Computed values

When hexagonal MgY2S4 (P-6m2, hexagonal) is calculated with PET-OMat-S (machine-learned potential), the K0 is 52 GPa.

When TiNbS4 (Cmmm) is calculated with MACE-MPA-0 (machine-learned potential), the K0 is 79 GPa.

We ran PET-OMat-S (machine-learned potential) on trigonal NiZnSn2 (P-3m1, trigonal) and found that its K0 is 74 GPa.

We ran DFT-PBEsol on tetragonal ordered PbSe0.25Te0.75 (P4/mmm, tetragonal) and found that its K0 is 47 GPa.

When orthorhombic HfZrNbN3 (Imm2, orthorhombic) is calculated with PET-OMat-S (machine-learned potential), the K0 is 258 GPa.

When tetragonal Ba2TiMnO6 (P4/mmm, tetragonal) is calculated with SevenNet-l3i5 (machine-learned potential) (remark: not the ground state), the K0 is 147 GPa.

When orthorhombic TiNiGeV (Pmn21, orthorhombic) is calculated with PET-OMat-S (machine-learned potential), the K0 is 146 GPa.

We ran MACE-MPA-0 (machine-learned potential) on tetragonal Hf4CrN5 (I4/m, tetragonal) and found that its K0 is 233 GPa.

When SiZr2TiO8 (I-4) is calculated with SevenNet-0 (machine-learned potential), the K0 is 197 GPa.

We ran DFT-PBEsol on hexagonal ordered KHg0.5Zn0.5As (P-6m2, hexagonal) and found that its K0 is 32 GPa.

When tetragonal ordered Sn0.25Si0.75 (P-4m2, tetragonal) (at the lattice parameters of GeSi3) is calculated with DFT-PBEsol, the K0 is 123 GPa.

We ran MACE-MPA-0+D3(BJ) (machine-learned potential) on trigonal SiSSe (P3m1, trigonal) and found that its K0 is 48 GPa.

When tetragonal Ca2AlTaO6 (P4/mmm, tetragonal) is calculated with SevenNet-l3i5 (machine-learned potential), the K0 is 176 GPa.

When orthorhombic HfGeO4 (Cmmm, orthorhombic) is calculated with MACE-MPA-0+D3(BJ) (machine-learned potential), the K0 is 202 GPa. When HfGeO4 (I41/a) is measured, the bulk modulus is 242 GPa.

When trigonal Hf4ZrTa5Si6 (P3, trigonal) is calculated with PET-OMat-S (machine-learned potential), the K0 is 156 GPa.

We ran DFT-PBE on hexagonal PdSi (P63/mmc, hexagonal) and found that its K0 is 147 GPa.